Computed values

H-terminated Si(111) (initially one H per surface Si) with 5.2 H atoms per nm² replaced by I, recoil ejection of SiI from the surface, kick along the outward normal to the group SiI as a whole, which has 3 Si-Si bonds to the surface and whose Si lies 2.45 Å below the highest atom, 1.15 nm² cell at 0 K / r2SCAN / ⟨d(Si-Si)⟩ to the surface before the kick 2.35 Å / intra-group Si-I bond length in the unkicked structure 2.46 Å / Q_Bader(group) before recoil -0.18 e